## tetragonal Ti8Ni (space group I4/mmm, no. 139)
r2SCAN+rVV10 results
formation enthalpy: 0.0 eV per atom

## trigonal CrTiNbN3 (space group P3m1, no. 156)
r²SCAN results
remark: doubtful: it includes the strain energy of another functional's geometry
formation enthalpy: -1.3 eV per atom

## monoclinic PdPtIn3 (space group P2/m, no. 10)
PBEsol results
formation enthalpy: -0.5 eV per atom

## rhombohedral Na4ZnBi2 (space group R-3m, no. 166)
HSE06 results
formation enthalpy: -0.3 eV per atom

## monoclinic Hf7Ga2O6 (space group C2/m, no. 12)
LDA results
remark: doubtful: it includes the strain energy of another functional's geometry
formation enthalpy: -2.6 eV per atom

## tetragonal Ir5Cu (space group P4/mmm, no. 123)
RPA@PBEsol results
remark: doubtful: it includes the strain energy of another functional's geometry
formation enthalpy: 0.1 eV per atom

## tetragonal Ag6GeSO8 (space group I4_1/amd, no. 141)
MS-PBEl results
formation enthalpy: -0.7 eV per atom

## trigonal Zr2SnS3Se3 (space group P3m1, no. 156)
LDA results
remark: doubtful: it includes the strain energy of another functional's geometry
formation enthalpy: -1.2 eV per atom

## orthorhombic CrPSiO (space group Pmc2_1, no. 26)
PBEsol results
remark: not the ground state
formation enthalpy: -0.7 eV per atom

## orthorhombic Ru4IrPtNi2Al8 (space group Fmm2, no. 42)
LAK results
remark: doubtful: it includes the strain energy of another functional's geometry
formation enthalpy: -0.9 eV per atom

## orthorhombic KGaTe2 (space group Cccm, no. 66)
PBEsol results
formation enthalpy: -0.6 eV per atom

## HfSn3TeS7 (space group Pm)
r2SCAN+D3(BJ) results
formation enthalpy: -0.8 eV per atom